orthorhombic Ti$_4$CO (Imma, no. 74) by Meep, on r2SCAN => wire-grid extinction ratio (ER) at λ = 248 nm 28.9 dB, wire-grid polarizer transmittance at 248 nm 46 %